Computed values

Compound & Symmetry & Method & Result \\
\hline
Fe$_3$GaAl$_2$ & Pmmm, No. 47 & DFT (r2SCAN) & ρ$_{calc}$ 6.38 g cm⁻³; energy relative to competing phases 47 meV/atom; cohesive energy 4.17 eV per atom; density of states at the Fermi level 0.22 per eV per atom \\
ScGeO$_2$(BO$_3$) & P2$_1$/c, No. 14 & DFT (r2SCAN) & formation enthalpy -2.70 eV per atom \\